Task: estimate the r²SCAN on r²SCAN+rVV10 geometries result for a surface Hf atom (bonded to 5 O, and to O of the adsorbate; 1.4 Å below the adsorbate-free surface's top heavy atom) beside reacted CoCp(CO)2 (turned into C7H7CoNO2 (with NH2 from the slab, on Hf)) on monoclinic HfO2(001) after amination, with bridge-bonded NH2 at 3.8 nm⁻² and bridge-bonded OH at 3.8 nm⁻² (coverage 0.95 per nm²) (remark: the surface is metastable, as it has a lower form; other products may be lower; less sure, as electrons probably drifted into a level that the hole pulls down).
Answer: Bader charge of Hf (with the core hole, counting its charge) 2.72 e